First-principles data

elementary step CCCC(C)O* → CCCCC* + O* on the Al/Cu-terminated η2-CuAl(001) surface, with cell axes ordered b < c < a
functional: rev-vdW-DF2
remark: the surface itself rearranges
C–O distance in the transition state, breaking bond: 1.85 Å
magnitude of the TS imaginary frequency with the slab atoms held fixed: 386 cm-1
net atomic Bader charges summed over the adsorbate in the transition state: -4.17 e
E_ZPE(TS) − E_ZPE(IS): -0.08 eV